Within PW91, ordered Nb4NiSn0.5Si0.5 (P422) (remark: doubtful: it includes the strain energy of another functional's geometry) is found to have a mixing energy relative to Nb4NiSi and Nb4NiSn in the P4/mcc structure of 25.81 meV atom⁻¹.